Computed values

## Al3Ga5As7Sb (Pm)
MACE-MPA-0+D3(BJ) (machine-learned potential) results
polycrystalline shear wave velocity: 2.650 km/s
Debye temperature from elastic constants: 307.7 K

## Cu3Sc2InO6 (C2/m)
PBEsol results
polycrystalline shear wave velocity: 2.784 km/s
Debye temperature from elastic constants: 398.1 K

## Co5NiCu10 (Amm2)
PET-OMat-S (machine-learned potential) results
polycrystalline shear wave velocity: 2.568 km/s
Debye temperature from elastic constants: 380.4 K

## Ta2WPt (Ama2)
PET-OMAD-S (machine-learned potential) results
polycrystalline shear wave velocity: 2.197 km/s
Debye temperature from elastic constants: 288.9 K

## LaAuAl5Ga (P4mm)
PET-OMAD-S (machine-learned potential) results
polycrystalline shear wave velocity: 2.289 km/s
Debye temperature from elastic constants: 284.7 K

## HfTe3Se (Ama2)
r²SCAN results
polycrystalline shear wave velocity: 1.885 km/s
Debye temperature from elastic constants: 198.1 K

## ordered Hf0.5Ti0.5GeSe4 (I-4)
PET-MAD-S 1.6 (machine-learned potential) results
polycrystalline shear wave velocity: 2.078 km/s
Debye temperature from elastic constants: 247.6 K

## ordered In0.25Al0.75P0.5Sb0.5 (Cm)
PBEsol results
polycrystalline shear wave velocity: 2.832 km/s
Debye temperature from elastic constants: 317.7 K